Calculated properties

With r²SCAN, we obtain for Ba2BiInO6 in No. 225 a B of 130 GPa.
Calculations on Hf(CN2)2 (hafnium carbodiimide) in No. 60 with r²SCAN yield a B of 18 GPa.